Calculated properties

r²SCAN run on LiCa2Ge6 in Amm2 finished: magnetic moment = 0.00 μB per atom
r²SCAN run on PaCoGe (100) in F4̄3m, no spin finished: surface energy = 1.47 J/m²
r2SCAN+rVV10 run on AgGeSbO5 in Pna21 finished: density = 5.73 g/cm³, energy above competing phases = 58 meV/atom, cohesive energy = 4.44 eV/atom
r2SCAN+rVV10 run on K₂NaSbS₄ in I4̄2m finished: density = 2.80 g/cm³, cohesive energy = 3.30 eV/atom
r2SCANh run on Mg2Ga2(CN2)5 in P1 finished: static dielectric constant = 8.6
r²SCAN run on Cs₃InSb₂ (001) in C2/m finished: surface energy = 0.14 J/m²
r2SCAN+rVV10 run on Na₄UO₅ in I4/m finished: formation energy = -2.55 eV per atom; vs observed: formation enthalpy -2457 kJ/mol (298.15 K, solution calorimetry)
r²SCAN run on SrYZr₂N₄ in R3̄m, spin-orbit: if heavy finished: phonon-limited resistivity at 300 K along the best direction = 21.20 μΩ cm, ratio of the highest to the lowest resistivity by direction = 1.17, phonon-limited resistivity at 77 K by Ziman's formula in r2SCAN, with any correction for spin-orbit coupling = 1.43 μΩ cm, rise of the phonon-limited resistivity with temperature at 300 K in r2SCAN, with any correction for spin-orbit coupling = 0.465 % per K, Drude lifetime of the electrons at 300 K in r2SCAN, with any correction for spin-orbit coupling = 11.5 fs, plasma energy in r2SCAN, with any correction for spin-orbit coupling = 4.38 eV
an independent-particle absorption spectrum (r2SCAN, shifted to HSE06's gap) run on Tl₄ZnNb₂O₈ in C2/m finished: theoretical height of the onset of absorption above the band gap = 0.33 eV, birefringence at 589 nm = 0.027, refractive index at 589 nm = 2.21
r2SCAN+DMFT at 600 K with a fixed double counting, paramagnetic, with an assumed rate for phonons run on MnCo₂Al₃ in P4/mmm, double counting: fixed, bands: r2scan, kelvin: 600 finished: resistivity at 600 K by DMFT = 158 μΩ cm, Seebeck coefficient at 600 K by DMFT = -18 μV/K
r2SCAN+U run on Cu₂Pd₃O₅ in Cccm finished: shear modulus = 41 GPa, Young's modulus = 115 GPa
HSE06 run on K₂Pd₃Te₄ in Fddd finished: magnetic moment = 0.00 μB per atom
r2SCAN+U run on Mg₈Ni₃Mn₂O₁₃ (212̄) in P1 finished: surface energy = 1.03 J/m²
r²SCAN run on NaAl(CN2)2 in C2/m, (111) surface finished: ionization energy = 5.67 eV
HSE06 run on Li6C3Cl2 in P21/c finished: volume = 13.9 Å³ per atom
r²SCAN run on Co₂Pt in Cmcm finished: formation energy = -0.09 eV per atom
r²SCAN run on AcVO₄ in P2₁/c, temperature: 600 finished: lattice thermal conductivity in its best direction at 600 K by the Boltzmann equation in r2SCAN = 1.67 W/(m K), mean lattice thermal conductivity with one isotope of each element at 600 K by the Boltzmann equation in r2SCAN = 1.45 W/(m K), share of the heat-carrying phonons' scattering that is by four-phonon collisions at 600 K by the Boltzmann equation in r2SCAN = 14.0 %, free path beyond which half of the heat is carried at 600 K by the Boltzmann equation in r2SCAN = 8.3 nm, lattice thermal conductivity along a at 600 K by the Boltzmann equation in r2SCAN = 1.32 W/(m K), lattice thermal conductivity along b at 600 K by the Boltzmann equation in r2SCAN = 1.36 W/(m K)
r²SCAN run on LiPaO3 in R3c, (10-14) surface finished: surface energy = 1.02 J/m²
HSE06 run on In₁₅AlO₂₄ in Aea2 finished: theoretical least direct gap = 2.34 eV
AMSET (on HSE06's bands) run on Ga2GeAs2 in Imm2, wavelength: 850, thickness: 800, diameter: 10, bias: 2.8, gap: HSE06, bands: hse06 finished: mobility of electrons in the photodiode = 7978.9 cm²/(V s), mobility of holes in the photodiode = 616.1 cm²/(V s)
Boltzmann equation in r2SCAN+U run on NaPb₂Zn₂V₃O₁₂ in I4₁/acd, temperature: 300 finished: mean width of the phonons, as a share of their frequency, in r2SCAN+U at 300 K = 6.4 %, share of the lattice thermal conductivity that is tunnelling between modes in r2SCAN+U at 300 K = 64 %
r²SCAN run on HfNb₃O₆ in R3̄ finished: shear modulus = 69 GPa, Young's modulus = 181 GPa
r2SCAN+rVV10 run on Au3Sn in Pmmn finished: formation energy = -0.02 eV per atom
r²SCAN run on Ca₃Zr₂Ta₂O₁₂ in P1̄ finished: magnetic moment = 0.00 μB per atom